DFT results

crystal; symmetry; case; functional; residual resistivity [μΩ cm]; residual resistivity per defect concentration [μΩ cm per % of sites]
Al; Fm-3m; randomly placed Nb atoms on Al sites, 12.0 per 100 lattice sites, atoms at rest, averaged over directions; PBEsol + Kubo-Greenwood; 80.1; 6.7